{"formula": "4H-silicon carbide", "case": "Sc replacing Si adjacent to a C self-interstitial, 4H polytype, charge 0, spin 1/2, on the quasi-cubic site of Si, about Cs symmetry, nucleus: C with 1 C at 1.29 Å, 2 Si at 1.86 Å and 1 Sc at 2.34 Å, with the most spin", "xc": "HSE", "isotropic ¹³C hyperfine coupling a [MHz]": 44.7, "axial ¹³C hyperfine coupling b (A∥ = a + 2b) [MHz]": 30.6, "net spin on the atom (in its Voronoi cell) [electrons]": 0.336, "net s spin on the atom (in its PAW sphere) [electrons]": 0.011, "net p spin on the atom (in its PAW sphere) [electrons]": 0.160}
{"formula": "C", "sg": "Fd-3m", "case": "Al on C's site next to interstitial C, charge -2, spin 1/2, about Cs symmetry, nucleus: C with 4 C at 1.39 to 1.55 Å, 1.39 Å from the atom with the most spin", "xc": "PBEsol on HSE06 geometries", "isotropic ¹³C hyperfine coupling a [MHz]": -16.9, "axial ¹³C hyperfine coupling b (A∥ = a + 2b) [MHz]": -1.79, "net spin on the atom (in its Voronoi cell) [electrons]": 0.012}